At the HSE06-D3(BJ)//r²SCAN+rVV10 level, the reaction O-H* + ZnEt2 → O-ZnEt* + C2H6 (ZnEt2 = diethylzinc) on a-HfO$_{2}$ (6.7 OH/nm²) (1.19 nm² cell) (remark: r2SCAN+rVV10 missed its lab check on barriers; one patch of a glass that a learned potential made) shows an activation barrier from the adsorbed state of 0.71 eV and a saddle-point energy relative to the isolated reactants of -0.46 eV.